First-principles data

At the LDA level, tetragonal CuAg₂AsS₄ (space group I-42m, no. 121) shows a Hill shear modulus of 20.56 GPa, an E_VRH of 56.63 GPa, an elastic stiffness constant C11 of 88.13 GPa, an elastic stiffness constant C12 of 64.86 GPa, an elastic stiffness constant C13 of 71.35 GPa and an elastic stiffness constant C33 of 110.1 GPa.

At the SevenNet-l3i5 (machine-learned potential) level, hexagonal GaPdBa (space group P-6m2, no. 187) shows a Hill shear modulus of 9.56 GPa, an E_VRH of 26.75 GPa, an elastic stiffness constant C11 of 63.68 GPa, an elastic stiffness constant C12 of 52.34 GPa, an elastic stiffness constant C13 of 31.41 GPa and an elastic stiffness constant C33 of 49.74 GPa.

At the PET-OMat-S (machine-learned potential) level, rhombohedral PbSnSi₂ (space group R3m, no. 160) shows a Hill shear modulus of 12.92 GPa, an E_VRH of 35.23 GPa, an elastic stiffness constant C11 of 61.56 GPa, an elastic stiffness constant C12 of 27.81 GPa, an elastic stiffness constant C13 of 37.55 GPa and an elastic stiffness constant C33 of 59.31 GPa.

At the MACE-MPA-0 (machine-learned potential) level, monoclinic SrGeAs₂O₈ (space group C2/m, no. 12) shows a Hill shear modulus of 41.08 GPa, an E_VRH of 100.8 GPa, a ν_VRH of 0.227, an isotropic aggregate V_P of 5.165 km s⁻¹, a S-wave velocity of the polycrystalline material of 3.070 km s⁻¹ and a Debye temperature derived from elastic moduli of 420.8 K.

At the PET-OMAD-S (machine-learned potential) level, orthorhombic AuSr₂Ge (space group Amm2, no. 38) shows a Hill shear modulus of 19.39 GPa, an E_VRH of 50.05 GPa, a ν_VRH of 0.291, an isotropic aggregate V_P of 3.200 km s⁻¹, a S-wave velocity of the polycrystalline material of 1.738 km s⁻¹ and a Debye temperature derived from elastic moduli of 188.4 K.

At the MACE-MPA-0 (machine-learned potential) level, tetragonal AgNi₂Ta (space group P4/mmm, no. 123) shows a Hill shear modulus of 45.78 GPa, an E_VRH of 122.3 GPa, an elastic stiffness constant C11 of 167.5 GPa, an elastic stiffness constant C12 of 121.5 GPa, an elastic stiffness constant C13 of 103.6 GPa and an elastic stiffness constant C33 of 140.2 GPa.

At the MACE-MPA-0 (machine-learned potential) level, tetragonal AgPdMg₄ (space group P4/mmm, no. 123) (remark: doubtful: it relaxed to a cell whose proportions differ from the given one's by over 8%) shows a Hill shear modulus of 22.39 GPa, an E_VRH of 58.78 GPa, an elastic stiffness constant C11 of 67.64 GPa, an elastic stiffness constant C12 of 52.75 GPa, an elastic stiffness constant C13 of 46.59 GPa and an elastic stiffness constant C33 of 53.45 GPa.

At the PET-OMAD-S (machine-learned potential) level, tetragonal SnZrO₄ (space group I4₁md, no. 109) shows a Hill shear modulus of 66.17 GPa, an E_VRH of 178.0 GPa, a frequency of the highest optical mode at Γ in the computed cell of 742.1 cm⁻¹, a mixing energy relative to SnO₂ and ZrO₂ in the P42/mnm structure of 31.86 meV atom⁻¹, a ν_VRH of 0.345 and an isotropic aggregate V_P of 6.786 km s⁻¹.

At the MACE-MPA-0 (machine-learned potential) level, monoclinic SnSi₃GeO₉ (space group C2, no. 5) shows a Hill shear modulus of 34.89 GPa, an E_VRH of 92.87 GPa, a frequency of the highest optical mode at Γ in the computed cell of 1045 cm⁻¹, a mixing energy relative to SnGe₄O₉ and SnSi₄O₉ in the C2 structure of -28.15 meV atom⁻¹, a ν_VRH of 0.331 and an isotropic aggregate V_P of 5.793 km s⁻¹.

According to SevenNet-l3i5 (machine-learned potential), rhombohedral Pd₃Sr₂Ge (space group R-3m, no. 166) has a Hill shear modulus of 22.18 GPa, an E_VRH of 60.75 GPa, an elastic stiffness constant C11 of 113.4 GPa, an elastic stiffness constant C12 of 54.12 GPa, an elastic stiffness constant C13 of 59.65 GPa and an elastic stiffness constant C33 of 126.3 GPa.

At the optB88-vdW level, rhombohedral PbAs₂Te₄ (space group R-3m, no. 166) shows a Hill shear modulus of 22.91 GPa, an E_VRH of 56.81 GPa, an elastic stiffness constant C11 of 78.37 GPa, an elastic stiffness constant C12 of 19.11 GPa and an elastic stiffness constant C13 of 25.49 GPa.

At the MACE-MPA-0+D3(BJ) (machine-learned potential) level, BaSr5S2Se4 (space group Cm) shows a Hill shear modulus of 30.10 GPa, an E_VRH of 74.17 GPa, a frequency of the highest optical mode at Γ in the computed cell of 231.6 cm⁻¹, a mixing energy relative to Ba₃SSe₂ and Sr₃SSe₂ in the P-3m1 structure of 9.415 meV atom⁻¹, a ν_VRH of 0.232 and an isotropic aggregate V_P of 4.426 km s⁻¹.

According to MACE-MPA-0 (machine-learned potential), tetragonal CuNa₄KO₂Se (space group P4/mmm, no. 123) has a Hill shear modulus of 15.80 GPa, an E_VRH of 40.64 GPa, an elastic stiffness constant C11 of 61.46 GPa, an elastic stiffness constant C12 of 21.87 GPa, an elastic stiffness constant C13 of 14.54 GPa and an elastic stiffness constant C33 of 60.66 GPa.

At the PET-OMAD-S (machine-learned potential) level, cubic Zn₃Hf (space group Pm-3m, no. 221) shows a Hill shear modulus of 51.02 GPa, an E_VRH of 124.9 GPa, an elastic stiffness constant C11 of 113.4 GPa, an elastic stiffness constant C12 of 56.63 GPa, an elastic stiffness constant C44 of 75.51 GPa and a ν_VRH of 0.224.

According to PET-OMat-S (machine-learned potential), tetragonal Au₄Pd₄Ge (space group I4/mmm, no. 139) has a Hill shear modulus of 28.51 GPa, an E_VRH of 79.90 GPa, an elastic stiffness constant C11 of 216.4 GPa, an elastic stiffness constant C12 of 95.10 GPa, an elastic stiffness constant C13 of 111.4 GPa and an elastic stiffness constant C33 of 157.5 GPa.

At the PBEsol level, orthorhombic SnZrLi₆ (space group Amm2, no. 38) shows a Hill shear modulus of 11.81 GPa, an E_VRH of 31.24 GPa, a ν_VRH of 0.322, an isotropic aggregate V_P of 4.061 km s⁻¹, a S-wave velocity of the polycrystalline material of 2.079 km s⁻¹ and a Debye temperature derived from elastic moduli of 259.4 K.

At the SevenNet-l3i5 (machine-learned potential) level, orthorhombic ordered MgZn₀.₅Cd₀.₅PtO₄ (space group Imm2, no. 44) shows a Hill shear modulus of 43.23 GPa, an E_VRH of 116.9 GPa, a frequency of the highest optical mode at Γ in the computed cell of 630.6 cm⁻¹, a mixing energy relative to MgZnPtO₄ and MgCdPtO₄ in the Imma structure of 8.565 meV atom⁻¹, a ν_VRH of 0.352 and an isotropic aggregate V_P of 5.080 km s⁻¹.

According to PET-OMAD-S (machine-learned potential), tetragonal CuAgHf₂ (space group P4/mmm, no. 123) has a Hill shear modulus of 30.03 GPa, an E_VRH of 83.01 GPa, an elastic stiffness constant C11 of 128.6 GPa, an elastic stiffness constant C12 of 102.5 GPa, an elastic stiffness constant C13 of 115.2 GPa and an elastic stiffness constant C33 of 152.0 GPa.

At the PBEsol level, monoclinic ordered Al₀.₅In₁.₅SSe₂ (space group Cm, no. 8) shows a Hill shear modulus of 8.31 GPa, an E_VRH of 21.86 GPa, a ν_VRH of 0.315, an isotropic aggregate V_P of 2.788 km s⁻¹ and a S-wave velocity of the polycrystalline material of 1.448 km s⁻¹.

According to PET-OMAD-S+D3(BJ) (machine-learned potential), Bi2Sb2S3Se3 (space group R3m) has a Hill shear modulus of 23.32 GPa, an E_VRH of 59.29 GPa, an elastic stiffness constant C11 of 81.94 GPa, an elastic stiffness constant C12 of 28.11 GPa, an elastic stiffness constant C13 of 29.73 GPa and an elastic stiffness constant C33 of 55.53 GPa.

According to SevenNet-l3i5 (machine-learned potential), tetragonal Au₂TaMg (space group P4/mmm, no. 123) has a Hill shear modulus of 13.51 GPa, an E_VRH of 39.31 GPa, an elastic stiffness constant C11 of 149.1 GPa, an elastic stiffness constant C12 of 145.5 GPa, an elastic stiffness constant C13 of 135.6 GPa and an elastic stiffness constant C33 of 189.6 GPa.

According to PET-OMAD-S (machine-learned potential), tetragonal CdCa₄Te₅ (space group I4/mmm, no. 139) has a Hill shear modulus of 23.27 GPa, an E_VRH of 58.30 GPa, an elastic stiffness constant C11 of 70.05 GPa, an elastic stiffness constant C12 of 33.45 GPa, an elastic stiffness constant C13 of 15.67 GPa and an elastic stiffness constant C33 of 83.65 GPa.

At the PBEsol level, alpha-rhombohedral B shows a Hill shear modulus of 204.1 GPa, an E_VRH of 466.9 GPa, an elastic stiffness constant C11 of 471.4 GPa, an elastic stiffness constant C12 of 113.2 GPa and an elastic stiffness constant C13 of 46.94 GPa. Experimentally, B (amorphous) has a Young's modulus of 441 GPa. Experimentally, B (phase not stated) has a shear modulus of 170 GPa (296 K, fiber).

According to PBEsol, KNa3H2O2Cl2 (space group Pm) has a Hill shear modulus of 8.32 GPa, an E_VRH of 22.29 GPa, a frequency of the highest optical mode at Γ in the computed cell of 3637 cm⁻¹, a mixing energy relative to K₂HOCl and Na₂HOCl in the P21/m structure of 16.37 meV atom⁻¹, a ν_VRH of 0.340 and an isotropic aggregate V_P of 3.987 km s⁻¹.